Compound  Symmetry  Case  Method  Remark  Result
Cu2TiSe3  No. 59  temperature: 600, bands: hse06, carriers: holes, doping: 19  AMSET without the carriers' screening of phonons (r2SCAN's bands fitted to HSE06's, with spin-orbit coupling)  -  AMSET-calculated hole mobility μh at 600 K 29 cm2/V·s; AMSET-calculated p-type mobility at 600 K along the axis with the second-highest mobility 5 cm2/V·s; ratio of POP to total scattering rate for holes in the pristine crystal at T = 600 K 82 %; inverse hole lifetime due to polar phonons in the impurity-free crystal at 600 K 56.2 per ps; hole mobility at p = 10¹⁹ cm⁻³ and 600 K (AMSET) 17 cm2/V·s; p-type conductivity at p = 10¹⁹ cm⁻³ and 600 K (AMSET) 28 S/cm
Li6BeO4  P63mc  -  r²SCAN  -  crystallographic density Dx 2.28 g/cc; ΔE vs. competing phases 15 meV atom⁻¹; atomization energy per atom 4.39 eV per atom
CaB2C14  Fmm2  -  r2SCAN, at 300 K with vibrations  -  V(300 K) from r2SCAN with phonon contributions 11.65 Å3/atom
SbNOF6  No. 4  -  HSE  -  calculated band gap Eg 5.10 eV
(10-14)-oriented rhombohedral cesium lead fluoride surface  -  -  r2SCAN+rVV10  -  E_surf 0.27 J/m^2
hafnium tungstate (HfW2O8)  No. 12  wavelength: 193, thickness: 1200, diameter: 40, bias: 3, gap: HSE06, bands: semilocal  a photodiode's simulation (drift-diffusion, with HSE06's gap and AMSET on r2SCAN's bands)  relaxed again to a c axis 8% shorter than its try's  QE at 193 nm 100 %
BaSrAuP  F-43m  (110) surface  r2SCAN+rVV10  -  E_surf 0.73 J/m^2
BaTiO(BO3)F  No. 173  -  r²SCAN  -  G-modulus 35 GPa; E 90 GPa